DFT results

At the rev-vdW-DF2//r2SCAN+rVV10 level, the reaction SiCl4 → SiCl3* + Cl* on clean silicon (100) surface with p(2×2) ordering of buckled dimers (1.18 nm² of surface per supercell) (remark: r2SCAN+rVV10 missed its lab check on barriers; a lower path may exist; the path was followed in a higher electronic state) shows a barrier height measured from the adsorbed state of 0.30 eV and a transition-state energy referenced to the reactants at infinite separation of -0.13 eV.
At the rev-vdW-DF2//r2SCAN+rVV10 level, the reaction SiMe2(nBu)(NMe2) → SiMe2(nBu)* + NMe2* (SiMe2(nBu)(NMe2) = butyl(dimethylamino)dimethylsilane) on bare Ru(0001) surface (1.01 nm² of surface per supercell) (remark: r2SCAN+rVV10 missed its lab check on barriers; a lower path may exist; crowded by its periodic images) shows a barrier height measured from the adsorbed state of 1.05 eV and a transition-state energy referenced to the reactants at infinite separation of -0.36 eV.
At the optB88-vdW//r2SCAN+rVV10 level, the reaction O-H* + Mo(PhEt)2 → O-Mo(PhEt)(PhEt·H)* (Mo(PhEt)2 = bis(ethylbenzene)molybdenum) at a full inhibitor layer of butylphosphonic acid (bound by BuPO3H2 + OH* → PC4H10O3* + H2O; 5.4 per nm²), less one molecule per cell, on amorphous Al$_{2}$O$_{3}$ surface with an OH density of 7.2 nm⁻² (1.11 nm² of surface per supercell) (remark: not checked against measurements; crowded by its periodic images; from a constrained structure, not a true saddle; one patch of a glass that a learned potential made; the reference layer relaxed to a lower form; the slab has a lower form) shows a barrier height measured from the adsorbed state of 8.82 eV.
At the r2SCAN+rVV10 level, the etch step NF3(g) → F (on 1 Pt) + NF2 (on 1 Pt) (NF3 breaking its N-F bond) on bare Pt(111) surface (periodic surface cell, 1.07 nm² in area) (remark: not checked against measurements; its electronic state is in doubt) shows a barrier height measured from the adsorbed state of 0.26 eV, an energy of the TS referenced to the separated reactants of -0.07 eV, an E$_{a}$,rev of 1.53 eV and an effective barrier, defined as the largest rise from any state to a later state of 0.26 eV.
According to ωB97M-V//r2SCAN+rVV10, the reaction Ge2H6(g) → GeH3* + GeH3* (dissociative adsorption) at the two atoms of one dimer (bare Ge and bare Ge) on otherwise H-covered Si(001)-2×1 (2.36 nm² cell) (remark: r2SCAN+rVV10 missed its lab check on barriers) has a ΔE‡ (from the adsorbed state) of 0.55 eV, an apparent barrier referenced to separated reactants of -0.03 eV, a reverse reaction barrier of 2.35 eV and an energetic span of the reaction path (largest rise from any state to a later one) of 0.55 eV.
According to HSE06-D3(BJ)//r2SCAN+rVV10, the etch step (*O)3SiBr + HCl(g) → (*O)2SiBrCl + *OH (HCl breaking the Si-O back bond) on SiO$_{2}$(101) surface in the α-cristobalite phase with a silanol number of 4.9 OH/nm² (single silanols) (simulation box with 1.63 nm² in-plane area) (remark: r2SCAN+rVV10 missed its lab check on barriers) has a barrier height ΔE‡ above the adsorbed pre-reaction complex of 1.72 eV, a ΔE‡ measured from the separated reactants of 1.36 eV and an activation energy of the reverse reaction of 0.43 eV.
At the rev-vdW-DF2//r2SCAN+rVV10 level, the reaction [CO2]H* + RuO4 → [CO2]ORuO2(OH)* at a full inhibitor layer of HCOOH (bound by HCOOH → CHO2* + ½ H2; 5.6 per nm²) on bare TiN(100) slab (1.78 nm² of surface per supercell) (remark: not checked against measurements; its electronic state is in doubt; the adsorbed precursor is ionized, so this holds only at about one per cell) shows a barrier height measured from the adsorbed state of 0.63 eV.
At the r2SCAN+rVV10 level, the reaction W(CO)5* → W(CO)4* + CO* (further dissociation; following W(CO)6 → W(CO)5* + CO*; the grafted W is bonded to four Mo of the surface) on bare Mo(110) surface (slab model with a 1.12 nm² lateral cell) (remark: not checked against measurements; the products lie above the transition state) shows an activation barrier from an intermediate of 0.50 eV and an energetic span of the reaction path (largest rise from any state to a later one) of 0.56 eV.
At the r2SCAN+rVV10 level, the etch step Br2(g) → Br (on 1 O) + Br (on 1 Ti) (Br2 breaking its Br-Br bond) on bare (110) surface of rutile TiO$_{2}$ (periodic surface cell, 1.15 nm² in area) (remark: not checked against measurements; sensitive to the slab's thickness) shows a barrier height measured from the adsorbed state of 0.93 eV, an energy of the TS referenced to the separated reactants of 0.24 eV, an E$_{a}$,rev of 0.64 eV and an effective barrier, defined as the largest rise from any state to a later state of 0.93 eV.
According to HSE06-D3(BJ)//r2SCAN+rVV10, the reaction N-H* + SiMe2(NMe2)2 → N-SiMe2(NMe2)* + HNMe2 (SiMe2(NMe2)2 = bis(dimethylamino)dimethylsilane) on amorphous Si3N4 with 4.3 NH2 and 4.3 NH per nm² (1.16 nm² cell) (remark: r2SCAN+rVV10 missed its lab check on barriers; its edge-sharing tetrahedra may be unusually reactive; one patch of a glass that a learned potential made; the slab has a lower form) has a barrier height measured from the adsorbed state of 1.43 eV and a transition-state energy referenced to the reactants at infinite separation of 0.61 eV.
According to r2SCAN+rVV10, the reaction OH* + Hacac → acac* + H2O (Hacac = acetylacetone (enol)) on amorphous Ta2O5 with 4.7 OH per nm² (1.27 nm² cell) (remark: this method missed its lab check on barriers; one patch of a glass that a learned potential made; the slab has a lower form) has a barrier height measured from the adsorbed state of 0.30 eV and a transition-state energy referenced to the reactants at infinite separation of -1.07 eV.
According to optB88-vdW//r2SCAN+rVV10, the reaction Hf(NEtMe)4 → Hf(NEtMe)3* + NEtMe* (Hf(NEtMe)4 = tetrakis(ethylmethylamido)hafnium) at a full inhibitor layer of butanethiol (bound by BuSH → C4H9* + S* + ½ H2; 2.7 per nm²) on bare W(110) surface (1.48 nm² of surface per supercell) (remark: not checked against measurements; its electronic state is in doubt; the inhibitors move aside, over an unknown barrier) has a barrier height measured from the adsorbed state of 2.21 eV.